Computed values

| Formula | Symmetry | Case | Functional | Remark | Result |
|---|---|---|---|---|---|
| SiH3Cl* dissociation into SiH3* and Cl* on Si-terminated C54 TiSi2(111) with 8.8 Si adatoms per nm² | - | in-plane cell area 1.36 nm² | RPBE//rev-vdW-DF2 | the clean surface's value is doubtful | transition-state energy relative to that on the clean surface, both referenced to the gas phase 0.36 eV |
| Rh(PF3)2* fragmentation step giving Rh(PF3)* + PF3* on an Rh(111) slab | - | - | RPBE//rev-vdW-DF2 | an earlier saddle may be higher | energy barrier for the surface reaction from the adsorbed initial state 0.14 eV |
| C at the Σ7(321)[-111] symmetric tilt GB in bcc Mo | - | interstitial, 5.38 solute atoms/nm² | r²SCAN | the solute changed the boundary's structure | shortest carbon-molybdenum distance 2.16 Å; Bader partial charge on the C solute -1.39 e; expansion normal to the boundary relative to the clean boundary 0.09 Å |
| SiH2OH* ⟶ SiH2* + OH* dissociation on the mixed Ru/Si-terminated (110) facet of RuSi (CsCl type) | - | - | rev-vdW-DF2 | not checked against measurements | energy of reaction with all species adsorbed separately 0.93 eV |
| pristine monoclinic ZrO2(-111) | - | etch step SF6(g) → F (on 1 Zr) + F (on 2 Zr) + SF4 (on 1 Zr), where the SF4 is held only through its F, with no bond from its S to the surface (SF6 breaking its S-F bond), surface area of 1.33 nm² per cell | HSE06-D3(BJ)//r2SCAN+rVV10 | not checked against measurements; the path was followed in a higher electronic state | reaction energy relative to the separated reactants 0.16 eV |
| wurtzite AlN with Li on 12.5% of the cation sites and Si on 25% of the cation sites | - | stress-free, one quasi-random Al30Si12Li6N48 cell | HSE06 | - | longitudinal sound velocity v33^D 10.86 km s⁻¹ |
| Ir(111), with a quarter layer of O in fcc hollows (2×2) | - | C atom (in C3H5O; bonded to O and C, and to O of the surface) of reacted EtCOOH (split into C3H5O (on Ir and O) and OH (on Ir)), coverage 0.98 per nm² | PBEsol ΔSCF on r2SCAN+rVV10 geometries | not checked against measurements; other products may be lower | C 1s binding energy shift relative to C bonded to 2 O and C in gas-phase propionic acid, after adding the work function of the adsorbate-free surface -2.24 eV |
| monoclinic HZO (HfZrO4) | Pc | tungsten replacing hafnium, total spin moment of 0 μB in the +2 charge state and 1 μB in the +1 charge state | HSE06 + one-dimensional multiphonon theory | other routes probably dominate; such values missed their lab check badly, and real capture can be far faster | σn(T = 300 K) for direct multiphonon capture of an electron at a defect of charge +2 4.7e-21 cm²; σn(T = 150 K) for direct multiphonon capture of an electron at a defect of charge +2 1.6e-21 cm²; σn(T = 450 K) for direct multiphonon capture of an electron at a defect of charge +2 2.4e-20 cm²; electron trapping coefficient at 300 K via direct multiphonon emission, trap charge state +2 prior to capture 4.1e-14 cm³/s; activation energy of the electron capture cross-section near 300 K, charge state +2 0.08 eV |
| Hf0.5Zr0.5O2 in the polar orthorhombic Pca2_1 structure with Gd replacing 12.5% and Ce replacing 6.25% of the cations, charge-balanced by vacancies on 3.12% of the O sites | - | stress-free, one Hf13Zr13Gd4Ce2O62 SQS, monodomain, 1 = long axis, 3 = polarization direction with fluorite as the nonpolar reference | HSE06 | not checked against measurements; the polar phase is strongly distorted; a more distorted form of the stress-free polar phase is lower; functionals disagree widely | piezoelectric stress coefficient e33 -0.41 C/m2 |
| two-atom system of uncharged S and Bi in free space | - | collision: head-on, energy: CM frame, electronic state: lowest found | scalar-relativistic Hartree-Fock | not checked against measurements; lacks spin-orbit coupling, which matters here | apsis of the collision at 1 eV 1.985 Å; apsis of the collision at 3 eV 1.869 Å; apsis of the collision at 10 eV 1.673 Å; apsis of the collision at 30 eV 1.437 Å; apsis of the collision at 100 eV 1.132 Å |
| gas-phase reaction SiMe3(NMe2) + H2O → SiMe2(NMe2)(OH) + CH4 | - | - | PBE0-D3(BJ) | not checked against measurements; the barrier from the reactants' complex may be much higher | enthalpy of activation at 298 K (one step, relative to separated reactants) 173.8 kJ mol⁻¹; ΔS‡ (298 K, 1 bar), one step, relative to separated reactants -172 J/(mol K) |
| β-Sr2GeN2 | - | r2SCAN-optimized geometry with lattice parameters a < b < c | HSE06 | its Fermi surface is small, so slight doping could change this greatly; this method found a gap on its coarse mesh, which may be false | G/A (ballistic) across (111) 0.0152 ×10¹⁵ S/m² |